Task: estimate the PBEsol ΔSCF on HSE06 geometries result for an O atom (bonded to 3 Al at 1.77 to 1.86 Å; 3.3 Å from the defect's centre; 2.4 Å into the amorphous Al2O3 from the interface) at an O vacancy with added 2 H (charge +2; 0.9 Å into the amorphous InGa3Zn2O8 from the interface) in a stack of a-Al2O3 on a-InGa3Zn2O8 (remark: atoms' shifts narrowly missed their lab check; one small model of the interface; includes a wider rearrangement of the stack).
Answer: O 1s chemical shift relative to the same atom in the absence of the defect 0.82 eV, initial-state O 1s binding energy shift relative to the same atom in the defect-free structure 0.76 eV and final-state relaxation contribution to the O 1s BE shift vs. the same atom with no defect 0.06 eV

Q: What does LAK ΔSCF on r2SCAN geometries give for an O atom (neighbours In at 2.15 Å (which has 5 O), In at 2.25 Å (6 O), In at 2.30 Å (5 O), In at 2.44 Å (6 O); 2.31 Å from the defect) at interstitial H (charge -1; as H on metal; nearest metals In at 1.7 Å, In at 1.9 Å, In at 2.7 Å, In at 2.8 Å and In at 3.4 Å) in amorphous indium-zinc oxide (1:1 In:Zn) (remark: not checked against measurements; a learned potential made the glass; usually not the lowest form at this charge; without the cell's charged background, about 0.2 eV higher per unit of positive charge)?
A: The O 1s BE shift vs. mean O BE of the defect-free film is -0.18 eV.

Task: estimate the HSE06 ΔSCF on r2SCAN geometries result for Si on Ge's site in rutile GeO2 (P42/mnm) (charge 0, atom: O with 1 Si at 1.85 Å and 2 Ge at 1.90 Å, 1.8 Å from the defect) (remark: such values missed their lab check).
Answer: binding-energy shift of the O 1s photoemission peak from its position in the defect-free material -0.02 eV

Q: What does HSE06 ΔSCF on r2SCAN geometries give for a substitutional Hg impurity at the Al site in alpha-aluminum oxide (R-3c) (charge -1, atom: O with 3 Al at 1.80 to 1.91 Å, 2.5 Å from the defect) (remark: such values missed their lab check)?
A: The binding-energy shift of the O 1s photoemission peak from its position in the defect-free material is -1.18 eV.

Task: estimate the LAK ΔSCF on r2SCAN geometries result for an O atom (neighbours Ga at 1.85 Å (which has 4 O), Ga at 1.96 Å (4 O), Zn at 2.00 Å (4 O); 2.29 Å from the defect) at an O vacancy (charge +2; the missing O was bonded to 1 In, 1 Ga and 1 Zn; nearest metals In at 1.9 Å, Zn at 2.0 Å, Ga at 2.5 Å, Ga at 3.1 Å and Ga at 3.3 Å) in melt-quenched amorphous InGaZnO4 (quench rate 270 K/ps) (remark: not checked against measurements; a learned potential made the glass; without the cell's charged background, about 0.2 eV higher per unit of positive charge).
Answer: O 1s BE shift vs. mean O BE of the defect-free film 0.89 eV

Task: estimate the PBEsol ΔSCF on r2SCAN+rVV10 geometries result for an O atom (in C6H18HfMgN3O; bonded to Hf and Mg; accepting an H bond from O) of the adsorbed product of the step Mg-O-H* + Hf(NMe2)4 → Mg-O-Hf(NMe2)3* + HNMe2 (earlier: MgCp2 binds at O-H and loses Cp as CpH, then H2O replaces the grafted group's Cp with OH, releasing CpH) on (101) surface of α-cristobalite SiO2 with a single-silanol density of 4.9 nm⁻² (coverage 0.61 per nm²) (remark: not checked against measurements; the product may have lower forms).
Answer: O 1s core-level shift with respect to O bound to 2 H atoms in gaseous H2O -4.41 eV

Q: What does r2SCAN ΔSCF give for an O atom (neighbours Ga at 1.81 Å (which has 4 O), Ga at 1.96 Å (5 O), Ga at 2.07 Å (4 O); 2.69 Å from the defect) at interstitial H (charge -1; as H on metal; nearest metals Ga at 1.5 Å, Ga at 2.9 Å, Ga at 2.9 Å, Ga at 3.0 Å and Ga at 3.3 Å) in Ga2O3 with an amorphous structure (remark: not checked against measurements; a learned potential made the glass; usually not the lowest form at this charge; without the cell's charged background, about 0.2 eV higher per unit of positive charge)?
A: The O 1s BE shift vs. mean O BE of the defect-free film is -0.79 eV.

Q: What does PBEsol ΔSCF on HSE06 geometries give for an O atom (bonded to 1 H at 0.98 Å and 3 Zn at 2.00 to 2.09 Å; bonded to the added H; 5.3 Å into the amorphous InGaZn4O7 from the interface) at Sn on Zn's site with added H (charge +3; 3.3 Å into the amorphous InGaZn4O7 from the interface) in a stack of a-Al2O3 on a-InGaZn4O7 (remark: atoms' shifts narrowly missed their lab check; one small model of the interface)?
A: The O 1s XPS peak shift toward higher binding energy from the average position inside the amorphous InGaZn4O7 before the defect is introduced is 1.64 eV, the O 1s core-level shift in the initial-state approximation, relative to the average for atoms inside the amorphous InGaZn4O7 in the absence of the defect is 0.87 eV and the screening contribution to the O 1s binding-energy shift with respect to the average inside the a-InGaZn4O7 without the defect is 0.77 eV.

Task: estimate the PBEsol ΔSCF on HSE06 geometries result for an O atom (bonded to 1 Si at 1.63 Å and 1 Hf at 1.99 Å with an angle of 103°; 2.2 Å from the defect's centre; 0.5 Å into the amorphous SiO2 from the interface) at interstitial H (charge -1; 1.3 Å into the amorphous SiO2 from the interface) in a stack of monoclinic-phase (001) HfO2 on top of a-SiO2 (remark: atoms' shifts narrowly missed their lab check; one small model of the interface; not converged with the cell's size).
Answer: O 1s chemical shift relative to the same atom in the absence of the defect -2.97 eV and initial-state O 1s binding energy shift relative to the same atom in the defect-free structure -2.64 eV

Q: What does HSE06 ΔSCF give for an O atom (bonded to 2 Si at 1.63 to 1.66 Å with an angle of 141°; 2.9 Å from the defect's centre; 0.7 Å into the Si from the interface) at interstitial H (charge 0; spin moment 1 μB; 0.1 Å into the Si from the interface) in a stack of SiO2 film on the Si(001) substrate in model 2 (remark: atoms' shifts narrowly missed their lab check; one small model of the interface; the mean of any spin-split line; includes this model's interface dipole)?
A: The O 1s XPS peak shift toward higher binding energy from the average position inside the amorphous SiO2 before the defect is introduced is -1.26 eV.

Task: estimate the r2SCAN ΔSCF on r2SCAN+rVV10 geometries result for an O atom (bonded to H and C, and to Hf of the surface; donating an H bond to O) of intact adsorbed acetylacetone (enol) on surface-hydroxylated m-HfO2(-111) (2.3 OH_t and 2.3 OH_br per nm²) (coverage 0.76 per nm²) (remark: not checked against measurements; at best metastable, as a reacted form is lower; a bond of the surface opens).
Answer: core-level O 1s binding-energy shift (relative to O bonded to H and C in gaseous Hacac) -1.28 eV, initial-state part of the O 1s shift (relative to O bonded to H and C in gaseous Hacac) 0.11 eV and final-state (screening) part of the O 1s shift (relative to O bonded to H and C in gaseous Hacac) -1.39 eV

Q: What does HSE06 ΔSCF on r2SCAN geometries give for an O atom (neighbours In at 2.16 Å (which has 5 O), In at 2.17 Å (6 O), In at 2.20 Å (6 O), In at 2.26 Å (6 O)) in amorphous oxide with a metal composition of In:Ga:Zn = 4:2:3 (defect-free, quenched sample 2) (remark: not checked against measurements; a learned potential made the glass)?
A: The O 1s BE shift vs. mean O BE of the defect-free film is -0.57 eV.

Task: estimate the PBEsol ΔSCF on r2SCAN geometries result for an O atom (bonded to 1 Ti at 1.78 Å and 1 Zr at 2.04 Å with an angle of 149°; 2.0 Å from the defect's centre; 2.0 Å into the monoclinic ZrO2(010) from the electrode's outer plane) at a Ti vacancy (in the electrode's outer plane) in a stack of monoclinic ZrO2(010) sandwiched between TiN(001) electrodes with an excess of 5.5 O atoms/nm² (remark: atoms' shifts narrowly missed their lab check; one small model of the interface; includes a wider rearrangement of the stack; atoms move off their sites).
Answer: O 1s chemical shift relative to the same atom in the absence of the defect 0.38 eV, initial-state O 1s binding energy shift relative to the same atom in the defect-free structure 0.26 eV and final-state relaxation contribution to the O 1s BE shift vs. the same atom with no defect 0.12 eV

Q: What does HSE06 ΔSCF on r2SCAN geometries give for a substitutional Sb impurity at the Y site in C-type yttria (charge 0, on the Y site with 6 O at 2.28 Å, atom: O with 3 Y at 2.17 to 2.26 Å and 1 Sb at 2.52 Å, 2.5 Å from the defect) (remark: such values missed their lab check)?
A: The binding-energy shift of the O 1s photoemission peak from its position in the defect-free material is -0.43 eV.

Task: estimate the HSE06 ΔSCF on r2SCAN geometries result for an O atom (neighbours In at 2.08 Å (which has 5 O), In at 2.11 Å (5 O), In at 2.27 Å (6 O), In at 2.27 Å (5 O)) in amorphous indium-zinc oxide (5:1 In:Zn) (defect-free, quenched sample 2) (remark: not checked against measurements; a learned potential made the glass).
Answer: O 1s BE shift vs. mean O BE of the defect-free film 0.50 eV

Task: estimate the r2SCAN ΔSCF result for a vacancy on the O sublattice in bromellite (beryllia) (charge +2, atom: O with 4 Be at 1.55 to 1.69 Å, 2.7 Å from the defect) (remark: such values missed their lab check).
Answer: binding-energy shift of the O 1s photoemission peak from its position in the defect-free material 1.50 eV, O 1s BE shift due to initial-state effects, relative to the perfect lattice 1.54 eV and screening contribution to the O 1s binding-energy shift with respect to the pristine crystal -0.04 eV